{"formula": "PtAl3", "sg": "#187", "xc": "vdW-DF2", "average band velocity magnitude at E_F [10⁵ m/s]": 6.843}
{"formula": "Co2P", "sg": "Fm-3m", "case": "on the lattice of Ir2P", "xc": "r²SCAN", "average band velocity magnitude at E_F [10⁵ m/s]": 4.089, "largest single-site spin moment (m_max) [μ_B]": 0.000, "intraband plasma frequency ω_p (isotropic average) [eV]": 4.749, "direction-averaged resistivity scaling figure of merit (ρ_0λ) [10⁻¹⁶ Ω m²]": 9.580}
{"formula": "WMoGe", "sg": "#156", "xc": "LDA", "average band velocity magnitude at E_F [10⁵ m/s]": 3.125}
{"formula": "TiAl", "sg": "#141", "xc": "LDA", "average band velocity magnitude at E_F [10⁵ m/s]": 2.888}
{"formula": "AuCu3-type ScGa3", "xc": "r²SCAN", "remark": "doubtful", "average band velocity magnitude at E_F [10⁵ m/s]": 6.368}
{"formula": "B2 PdCu", "sg": "#221", "case": "+1.5% (110) biaxial strain", "xc": "GGA-PBE", "average band velocity magnitude at E_F [10⁵ m/s]": 3.786, "energy relative to the unstrained structure [meV atom⁻¹]": 3.847}
{"formula": "TiAl3-type TaGa3", "xc": "GGA-PBE", "remark": "doubtful", "average band velocity magnitude at E_F [10⁵ m/s]": 3.730}
{"formula": "L12 PdCu3", "sg": "Pm-3m", "case": "-0.8% biaxial strain in the (001) plane", "xc": "GGA-PBEsol", "remark": "doubtful", "average band velocity magnitude at E_F [10⁵ m/s]": 6.977}